Q: What does B2GP-PLYP-D3(BJ)//ωB97X-D3(BJ) give for the gas-phase dissociation SiH3(OCH2CF3) → SiH2(OCH2CF3) + H (remark: not checked against measurements)?
A: The bond dissociation energy at 0 K is 3.85 eV.

Task: estimate the HSE06 ΔSCF on r2SCAN+rVV10 geometries result for an O atom (in C6H20HfN3O3Sn; bonded to H and Hf; one of 2 alike) of the adsorbed product of the step Hf-O-H* + Sn(NMe2)4 → Hf-O-Sn(NMe2)3* + HNMe2 (earlier: HfCl4 binds at O-H and loses Cl as HCl, then H2O replaces the grafted group's Cl with OH, releasing HCl (three times)) on α-cristobalite SiO2(101) with 4.9 single silanols per nm² (coverage 0.61 per nm²) (remark: its lab check passed, but had no case like this; the product may have lower forms).
Answer: O 1s binding energy (referenced to the vacuum level of the adsorbate-free surface, calibrated to one measured line) 537.38 eV and E_B(O 1s) − E_B(substrate O 1s) -0.57 eV

Task: estimate the rev-vdW-DF2 result for a 5-layer stack of WSe2 in AbA BaB CbC BaB AbA stacking (sites lettered from the bottom, anions in capitals) (remark: not checked against measurements).
Answer: valence band maximum with respect to the top-surface vacuum level -5.107 eV and E_CBM − E_vac (top side) -4.055 eV

Task: estimate the HSE06 on r2SCAN geometries result for an In atom (bonded to 5 O; 3.48 Å from the defect) at interstitial H (charge -1; as H on metal; nearest metals In at 1.8 Å, Ga at 2.7 Å, Zn at 2.8 Å, Ga at 3.1 Å and In at 3.3 Å) in InGaZnO4 (amorphous, low density, 4.75 g/cm³) (remark: such values missed their lab check, which had only other elements; a learned potential made the glass; usually not the lowest form at this charge).
Answer: ¹¹⁵In NMR quadrupolar coupling parameter C_Q 264 MHz

Q: What does r2SCAN+rVV10 give for Mo(CO)6 adsorbed on a full inhibitor layer of ethanol (bound by EtOH → C2H5O* + ½ H2; 5.9 per nm²) on bare Mo(110) surface (1.54 nm² cell) (remark: not checked against measurements)?
A: The non-dissociative adsorption energy (negative if bound) is -0.39 eV.

Q: What does B3LYP-D4/C-PCM with no outer waters give for [BF3(OH)]- in aqueous media (tetrahedral, singlet)?
A: The O-H bond distance (most positive H) is 0.967 Å, the zero-point vibrational energy is 65.7 kJ mol⁻¹ and the coordination number of B is 4.

Task: estimate the transition-state theory on r2SCAN+rVV10 with PBEsol's prefactor result for a single Cu adatom on a 2-ML pseudomorphic Ni film on Cu(100) (remark: not checked against measurements; the added element's arrangement is assumed; the prefactor is assumed, and may be tenfold off).
Answer: k_ex per path, adatom ↔ surface atom (T = 25 °C) 1.5e-05 s⁻¹, k_ex per path, adatom ↔ surface atom (T = 100 °C) 0.046 s⁻¹, k_ex per path, adatom ↔ surface atom (T = 250 °C) 450 s⁻¹ and k_ex per path, adatom ↔ surface atom (T = 400 °C) 72000 s⁻¹

Q: What does r2SCAN with a full core hole give for an O atom (neighbours Ga at 1.93 Å (which has 4 O), Ga at 1.94 Å (4 O), Ga at 2.07 Å (5 O), Ga at 2.30 Å (5 O)) in amorphous Ga2O3 (defect-free, quenched sample 1, 1 eV broadening, energy scale calibrated to ZnO's measured peak) (remark: not checked against measurements; a learned potential made the glass)?
A: The O K-edge σ_abs at peak 1 of 2 is 1.52 Mb and the X-ray absorption cross-section σ at the 2nd of 2 O K-edge peaks is 0.96 Mb.

Q: What does HISS give for an N vacancy with added H near the interface of pseudomorphic Al0.25Ga0.75N on GaN(0001) (1.6 Å into the GaN from interface 1, the Ga face, (0001), of GaN against Al0.25Ga0.75N) (remark: one site in one model; the passivant doesn't stay bonded at the defect; not checked against measurements)?
A: The H binding energy at fixed charge state q = +2 (free-atom reference, positive = bound) is 3.45 eV, the hydrogen binding energy referenced to the free atom (Fermi energy at the GaN valence-band maximum, positive if favourable) is 2.54 eV and the E_b vs. free H atom (E_F = E_v + E_g/2 in GaN, > 0 if bound) is 2.28 eV.

Task: estimate the PBEsol ΔSCF on r2SCAN+rVV10 geometries result for a Si atom (bonded to 2 H and 2 N, and to O of the surface) of intact adsorbed SiH2(NHtBu)2 on bare α-Al2O3(0001) (coverage 0.73 per nm²) (remark: not checked against measurements; partly dissociated, with a bond stretched by over 18%; a bond of the surface opens).
Answer: core-level Si 2p3/2 binding-energy shift (relative to Si bonded to 2 H and 2 N in gaseous SiH2(NHtBu)2) 0.32 eV

Q: What does PW6B95-D3(BJ)//ωB97X-D3(BJ) give for the gas-phase proton-transfer reaction SiH(CH3)3 + HI → SiI(CH3)3 + H2 (remark: the same calculation in ωB97M-V missed its lab check on activation energies)?
A: The enthalpic barrier at 298 K from infinitely separated reactants along the singlet reaction path is 111.2 kJ mol⁻¹.

Q: What does r2SCAN-D4//ωB97X-D3(BJ) give for I⁺ fragment ion production via e⁻ + RuI2(CO)3 → RuI(CO)3 + I⁺ + 2e⁻ in the gas phase (remark: not checked against measurements; includes a large, rough spin-orbit shift)?
A: The thermodynamic threshold energy at 0 K is 12.44 eV.

Q: What does r2SCAN+rVV10 give for the ligand transfer O* + BBr3 → O-BBr2* + Br*, which hands Br to a top Mo atom (originally bonded to 6 O) on bare α-MoO3(010) (1.29 nm² cell) (remark: the slab may be too thin)?
A: The difference in zero-point vibrational energy between the product and the separated reactants is 0.03 eV.

Q: What does a collision-limit estimate on ωB97M-V//PBE0-D3(BJ) give for the gas-phase reaction Si(OMe)3(OEt) → Si(OMe)3 + OEt (remark: not checked against measurements)?
A: The upper limit of log10 k∞ (k∞ in s⁻¹) at 200 °C is -37.2, the upper limit of log10 k∞ (k∞ in s⁻¹) at 300 °C is -27.2 and the upper limit of log10 k∞ (k∞ in s⁻¹) at 400 °C is -20.1.

Task: estimate the a collision-limit estimate on CCSD(T)//PBE0-D3(BJ) result for the gas-phase reaction AlH3(OMe2) → AlH3 + Me2O (remark: not checked against measurements).
Answer: upper limit of log10 k∞ (k∞ in s⁻¹) at 200 °C 6.0, upper limit of log10 k∞ (k∞ in s⁻¹) at 300 °C 7.8 and upper limit of log10 k∞ (k∞ in s⁻¹) at 400 °C 9.1

Q: What does r2SCAN+rVV10 give for a parallel-plate capacitor of wurtzite-type Al0.67Sc0.33N(0001) with both Al(111) plates grounded (8 cation planes thick, ordered alloy with zigzag chains of the rarer cation, fcc Al strained to fit the film, abrupt single-domain model, with 1/3 N removed and 1/3 O added for each outermost cation at its top interface, polarized toward the top interface, planes counted from the interface that the polarization points away from) (remark: not checked against measurements; an electrode reconstructed)?
A: The DOS at the Fermi level in cation layer 1 is 0.033 per eV per cation, the DOS at the Fermi level in cation layer 2 is 0.0047 per eV per cation, the DOS at the Fermi level in cation layer 3 is 0.00074 per eV per cation, the DOS at the Fermi level in cation layer 4 is 0.00019 per eV per cation, the DOS at the Fermi level in cation layer 5 is 0.00025 per eV per cation and the DOS at the Fermi level in cation layer 6 is 0.0015 per eV per cation.

Q: What does DFT-r2SCAN give for a Se atom occupying an O lattice site (SeO) in monoclinic HfO2 (space group P21/c) (on the O site with 3 Hf neighbours at a mean 2.08 Å, net spin 1 μB at charge +3 and 0 μB at charge +2) (remark: it has rearranged away from the named sites; one charge is never the lowest (negative U); the host also self-traps holes; such barriers missed their lab check, and real ones can be far lower)?
A: The height of the crossing point above the initial-state minimum in the configuration coordinate diagram, hole capture at q = +2 is 0.04 eV and the non-radiative hole-capture barrier by Marcus theory, starting from charge state +2 is 0.04 eV.

Q: What does r2SCAN+rVV10 on rescaled rev-vdW-DF2 geometries give for Ge in place of one N atom 4.8 Å below the N-terminated ε-TaN(10-11) surface (remark: the same calculation in rev-vdW-DF2 missed its lab check on pure metals)?
A: The substitution energy (Ge taken from solid Ge, N returned to gaseous NH3 minus 3/2 H2) is 6.56 eV.

Q: What does scalar-relativistic r2SCAN give for the isolated neutral Cs–Pt diatomic system (lowest electronic state found, classical scattering by the repulsive part of the potential, by centre-of-mass energy) (remark: not checked against measurements)?
A: The transport cross section at 100 eV is 5.71 Å², the transport cross section at 300 eV is 3.85 Å², the transport cross section at 1000 eV is 2.27 Å² and the transport cross section at 3000 eV is 1.28 Å².

Q: What does optB88-vdW//rev-vdW-DF2 give for the reaction Co(CH3CH(CH3)NCHCNCH(CH3)CH3)(iPr-dad)* → Co(iPr-dad)* + CH3CH(CH3)NCHCNCH(CH3)CH3* on Si-terminated CoSi2(111) (iPr-dad: 1,4-diisopropyl-1,4-diazabutadiene) (remark: the same calculation in rev-vdW-DF2 missed its lab check; close to its periodic image, so may depend on the cell's size; the barrier may be too low, as DFT didn't follow the whole path; the barrier may be far too high, as the path may not begin at the reactant's lowest pose; DFT didn't follow the whole path)?
A: The activation energy from the adsorbed reactant is 0.75 eV.

Q: What does DFT-r2SCAN give for an O atom (bonded to 2 In and 2 Ga; 2.92 Å from the defect) at an O vacancy (charge +2; the missing O was bonded to 2 In and 2 Ga; nearest metals Ga at 2.3 Å, In at 2.3 Å, Ga at 2.6 Å, In at 2.6 Å and In at 3.4 Å) in amorphous indium gallium zinc oxide with an atomic ratio of In:Ga:Zn = 4:2:3 (remark: such values missed their lab check; a learned potential made the glass)?
A: The C_Q(¹⁷O) is 2.28 MHz and the EFG asymmetry parameter η is 0.23.

Task: estimate the DFT-r2SCAN result for an O atom (neighbours Zn at 1.92 Å (which has 4 O), Zn at 2.01 Å (4 O), In at 2.18 Å (4 O), In at 2.21 Å (6 O); 3.31 Å from the defect) at an O vacancy (charge +1; the missing O was bonded to 2 In and 2 Zn; nearest metals In at 1.7 Å, Zn at 2.0 Å, Zn at 2.3 Å, Ga at 3.0 Å and In at 3.1 Å) in amorphous indium gallium zinc oxide with an atomic ratio of In:Ga:Zn = 1:1:4 (remark: a learned potential made the glass; this form is never the stable one in HSE06).
Answer: s contribution to the local spin moment in the PAW sphere 0.004 electrons and n_p↑ − n_p↓ within the atomic PAW sphere 0.047 electrons

Task: estimate the transition-state theory on ωB97M-V//r2SCAN+rVV10 result for tetrakis(dimethylamido)hafnium adsorbed on a full inhibitor layer of (dimethylamino)trimethylsilane (bound by SiMe3(NMe2) + H* → SiC3H9* + C2H7N; 2.0 per nm²) on β-Si3N4(0001) with 6.0 × 10¹⁴ cm⁻² OH and 6.0 × 10¹⁴ cm⁻² NH (1.50 nm² cell, gas at 10 Pa) (remark: not checked against measurements; the slab has a lower form; with estimated vibrations).
Answer: log10 θ_mol,eq (fractional, non-reactive) at 250 °C -10.2

Task: estimate the optB88-vdW//rev-vdW-DF2 result for NH2 adlayer on Si-terminated C54-TiSi2(111) (1.36 nm² cell) (remark: not checked against measurements; the surface itself rearranges; lies above a mixture of thinner and denser layers in rev-vdW-DF2).
Answer: ΔE_f per adsorbate at 7.3 nm^-2 vs. NH3(g) and H2(g), mean -0.65 eV and ΔE_f per adsorbate at 8.8 nm^-2 vs. NH3(g) and H2(g), mean -0.58 eV

Q: What does harmonic transition-state theory on r2SCAN+rVV10//rev-vdW-DF2 give for the elementary step Al(CH3)2Cl* + TiF4* → Al(CH3)2ClF* + TiF3* on Al-terminated Al3Ti(110) (remark: the same calculation in rev-vdW-DF2 missed its lab check on barriers; may include the slab's own magnetism; only an estimate, as no saddle converged)?
A: The log₁₀(k_−1/s⁻¹), reverse step, per site with θ = 1 for each reacting adsorbate, T = 300 °C is 3.7.

Q: What does ωB97M-V/SMD//B3LYP-D4 give for the neutral hydrolysis of the Si-N bond in the silicon oxynitride cluster model Si(OSiH3)2(NH2)-NHSiH3 in water (3 further explicit waters, in pure water, associative path) (remark: this method missed its lab check)?
A: The free energy of the pre-reaction complex with respect to the isolated reactants at 25 °C is 17.5 kJ mol⁻¹, the relative Gibbs free energy of TS1 (Si-O bond forming and 3 H transfers, 25 °C, separated reactants set to zero) is 86.8 kJ mol⁻¹, the Gibbs free energy at 25 °C of adduct intermediate Int1 referenced to the infinitely separated reactants is -5.5 kJ mol⁻¹, the relative Gibbs energy of TS2 (2 H transfers, 25 °C, separated reactants = 0) is 49.9 kJ mol⁻¹, the G_rel of intermediate 2 (adduct, 25 °C, reference: reactants at infinite separation) is 18.9 kJ mol⁻¹ and the relative Gibbs energy of the post-reaction complex (25 °C, separated reactants as zero) is -33.5 kJ mol⁻¹.

Task: estimate the PBEsol ΔSCF on r2SCAN+rVV10 geometries result for an O atom (bonded to C, and to Rh of the surface) of intact adsorbed HCOOH on pristine Rh(111) (coverage 1.01 per nm²) (remark: not checked against measurements; at best metastable, as a reacted form is lower).
Answer: ΔBE(O 1s) vs. O bonded to C in HCOOH(g) (adsorbate-free surface work function Φ added) -1.44 eV

Q: What does a mean-field microkinetic model on rev-vdW-DF2 (worse than guessing on published processes) give for Ir growth on Ir(111) by thermal ALD with alternating Ir(EtCp)(chd) and O2 pulses (doses: 10 Pa for 2 s then 100 Pa for 10 s, with 5 s purges, chd: 1,3-cyclohexadiene) (remark: this model missed its lab check; the model has no sink for the precursor's carbon, so any that stays limits growth; self-limited growth)?
A: The net growth per cycle (GPC) of Ir at 300 °C is 1.3 atoms/nm².

Q: What does r2SCAN with HSE06 band edges give for a B atom occupying a Ge lattice site (BGe) in tetragonal ordered Ge0.25Si0.75 (space group P-4m2) (an ordered alloy, in the growth that favours it most, with chemical potentials relative to the elements of -0.06 eV for B and 0 eV for Ge) (remark: not checked against measurements)?
A: The defect formation energy of the -1 charge state for E_F at the valence band edge is 1.14 eV and the formation energy (E_F = E_g/2) is 0.68 eV.

Task: estimate the optB88-vdW//rev-vdW-DF2 result for the decomposition of ScI3* to ScI2* and I* on the Sc/Si-terminated (010) surface of ScSi indexed with c < a < b (remark: the same calculation in rev-vdW-DF2 missed its lab check).
Answer: activation energy from the adsorbed reactant 0.72 eV and transition-state energy relative to the gas-phase reactant -3.61 eV

Task: estimate the scalar-relativistic r2SCAN result for the isolated neutral Fe–La diatomic system (lowest electronic state found).
Answer: highest occupied molecular orbital energy at a separation of 1.3 Å -2.66 eV, highest occupied molecular orbital energy at a separation of 1.4 Å -2.69 eV, highest occupied molecular orbital energy at a separation of 1.5 Å -2.76 eV, highest occupied molecular orbital energy at a separation of 1.6 Å -2.88 eV, highest occupied molecular orbital energy at a separation of 1.8 Å -2.87 eV and highest occupied molecular orbital energy at a separation of 2 Å -3.42 eV

Task: estimate the PBEsol on r2SCAN geometries result for Sn on Ru's site at the coherent twin boundary on (111) in Ru (space group Fm-3m) (remark: not checked against measurements; the reference site may not be converged).
Answer: segregation energy at the site closest to the fault plane (negative = bound) 0.379 eV and segregation energy at the lowest-energy site near the fault (negative = bound) -0.047 eV